Simulation summary

Crystal, Symmetry, Theory, Remark, Excess enthalpy over a mechanical mixture of Cm Ga₃Al₂P₂As₃ and Cm In₃Al₂P₂As₃ [meV/atom]
Al₂Ga₂InP₂As₃, "Pm, no. 6", r²SCAN, doubtful: it includes the strain energy of another functional's geometry, 3.222